DFT results

| Formula | System | Theory | Remark | Largest Ti-N bond length inside the adsorbate [Å] | Largest C-N bond length inside the adsorbate [Å] | Largest Ti-Cl bond length inside the adsorbate [Å] |
|---|---|---|---|---|---|---|
| Ti(N(CH3)2)2Cl2 adsorbed on Si-terminated C54-TiSi2(111) precovered with 8.8 Si per nm² | supercell area of 1.82 nm² | rev-vdW-DF2 | the search may have missed a lower arrangement of the layer | 1.89 | 1.46 | 2.26 |